crystal & space group & method & result \\
\hline
La3GeC & Pmc21 & DFT (r2SCAN) & plasma frequency ω_p 2.65 eV; √⟨v_F²⟩ 3.25 ×10⁵ m/s; ρ_0 × λ 24.3 ×10⁻¹⁶ Ω m²; minimum plasma frequency 2.25 eV; ħω_p (max) 3.14 eV; resistivity–mean free path product along the best axis 17.3 ×10⁻¹⁶ Ω m² \\
MgRuP (magnesium ruthenium phosphide) & Pnma & DFT (r2SCAN) & plasma frequency ω_p 3.69 eV; √⟨v_F²⟩ 4.35 ×10⁵ m/s; ρ_0 × λ 16.7 ×10⁻¹⁶ Ω m²; minimum plasma frequency 3.11 eV; ħω_p (max) 4.63 eV; resistivity–mean free path product along the best axis 10.7 ×10⁻¹⁶ Ω m² \\
Pd5In intermetallic & Cmmm & DFT (r2SCAN) & plasma frequency ω_p 5.14 eV; √⟨v_F²⟩ 4.62 ×10⁵ m/s; ρ_0 × λ 10.1 ×10⁻¹⁶ Ω m²; minimum plasma frequency 4.58 eV; ħω_p (max) 5.88 eV; resistivity–mean free path product along the best axis 7.52 ×10⁻¹⁶ Ω m² \\
SrZnGa & Imm2 & DFT (r2SCAN) & plasma frequency ω_p 3.35 eV; √⟨v_F²⟩ 5.01 ×10⁵ m/s; ρ_0 × λ 24.1 ×10⁻¹⁶ Ω m²; minimum plasma frequency 3.01 eV; ħω_p (max) 3.71 eV; resistivity–mean free path product along the best axis 21.1 ×10⁻¹⁶ Ω m² \\
Mg6Sb2N & Fm-3m & DFT (r2SCAN) & plasma frequency ω_p 3.43 eV; √⟨v_F²⟩ 4.07 ×10⁵ m/s; ρ_0 × λ 20.4 ×10⁻¹⁶ Ω m² \\
ScTa2NbC4 & P2/m & DFT (r2SCAN) & plasma frequency ω_p 5.43 eV; √⟨v_F²⟩ 6.74 ×10⁵ m/s; ρ_0 × λ 11.8 ×10⁻¹⁶ Ω m²; minimum plasma frequency 5.10 eV; ħω_p (max) 5.76 eV; resistivity–mean free path product along the best axis 10.6 ×10⁻¹⁶ Ω m² \\
La3Fe intermetallic & Cmcm & DFT (r2SCAN) & plasma frequency ω_p 2.19 eV; √⟨v_F²⟩ 2.49 ×10⁵ m/s; ρ_0 × λ 28.0 ×10⁻¹⁶ Ω m²; minimum plasma frequency 1.64 eV; ħω_p (max) 2.82 eV; resistivity–mean free path product along the best axis 17.9 ×10⁻¹⁶ Ω m² \\
MnCuZn2 intermetallic & P4/mmm & DFT (r2SCAN) & plasma frequency ω_p 6.30 eV; √⟨v_F²⟩ 8.01 ×10⁵ m/s; ρ_0 × λ 10.3 ×10⁻¹⁶ Ω m²; minimum plasma frequency 6.22 eV; ħω_p (max) 6.34 eV; resistivity–mean free path product along the best axis 9.69 ×10⁻¹⁶ Ω m² \\